Simulation summary

SiCl$_{4}$ adsorption on GaN(10-10) bearing Ga–NH$_{2}$ and N–H terminations, one per top atom, coverage 1.01 per nm², reacted: split into SiNH2Cl3 (with NH2 from the surface, unbound) and Cl (on Ga), 1 Si-Cl bond opened by ωB97M-V//r2SCAN+rVV10 (remark: not checked against measurements; other products may be lower) → adsorption energy of the reacted state relative to the gas-phase molecule (negative if exothermic) -1.58 eV
acetone adsorbed on hydroxylated anatase TiO2(001), with 4.7 terminal OH per nm², coverage 0.78 per nm², reacted: C3H7O2 (with OH from the surface, on Ti) by r2SCAN+rVV10 (remark: not checked against measurements; the real surface's reconstruction is left out; other products may be lower) → adsorption energy of the reacted state relative to the gas-phase molecule (negative if exothermic) -0.96 eV